Simulation summary

Co2(CO3)Cl2 (P21/m) by hybrid DFT (HSE06) => maximum absolute local magnetic moment on Co (atomic-sphere integration) 2.60 μB
K2LiVCl6 (Fm-3m) by hybrid DFT (HSE06) => maximum absolute local magnetic moment on V (atomic-sphere integration) 1.75 μB